## an O vacancy near the interface of amorphous ZrO2 on amorphous Al2O3, 3.1 Å into the amorphous ZrO2 from interface 2, at a site bonded to 2 Zr
HSE06 hybrid DFT results
remark: one site in one model; this method missed its lab check
one third of the trace of the 91Zr hyperfine tensor A, atom with the most spin, charge state +1: -121.4 MHz